formula; symmetry; system; experimental value; method; γ_surf [J m-2]
YAg2In (111); Fm-3m, cubic; terminated by half a layer of In over Ag; -; r²SCAN; 1.3
PrAgPb (10-10); P6_3mc, hexagonal; terminated by half a layer of Pr over AgPb; -; r²SCAN; 1.2
B2 ScAg; Pm-3m; (110) surface, ending in ScAg over ScAg; -; r²SCAN; 1.3
MoO2(NO3)2 (100); P2_1/c, monoclinic; terminated by O over ON; -; r²SCAN+rVV10; 0.1
Nb5Si3 (101); I4/mcm, tetragonal; terminated by half a layer of Si over Nb; -; r²SCAN; 2.7
AuPS4; P-1; (01-1) surface, ending in S over S and S; -; r²SCAN+rVV10; 0.1
rock-salt TaC; Fm-3m; (110) surface, ending in half a plane of TaC over TaC; TaC (phase not stated): mean surface energy = 1.29 J/m² (1373 K); r²SCAN; 2.5
CuMg2AlSe4 (001); I-42m, tetragonal; terminated by half a layer of Mg over 2 Se; -; r²SCAN; 0.8